Calculated properties

| formula | symmetry | case | theory | lowest zone-centre optic mode frequency (negative when imaginary) [cm^-1] |
|---|---|---|---|---|
| L12 PtCu3 | - | at p = 3 GPa | GGA-PBEsol | 147.5 |
| LaBiAl2O6 | No. 44 | +1.5% uniaxial deformation along [100] | HSE06 hybrid DFT | 38.36 |
| CaCo2Si2 | I4/mmm | +1% uniaxial strain along [110] | MACE-MPA-0 (machine-learned potential) | 170.9 |
| Ta2Sn2S7Se | P3m1 | -0.75% uniaxial strain along [11-20] | r2SCAN+D3(BJ) | 17.41 |